Calculated properties

With DFT-PBEsol, we obtain for chalcopyrite ZnSiP2 [I-42d] a temperature of fusion (T_fus) of 1347 K. When it is measured, the melting point is 1640 K.
Calculations on Y2HfGeO7 [#8] (under uniaxial strain of +1.6% in the [010] direction) with DFT-PBEsol yield a lowest ω_opt(Γ) (< 0 if imaginary) of 98.31 1/cm, an average high-frequency dielectric constant of 3.618 and a zero-frequency electronic refractive index (directional average) of 1.902.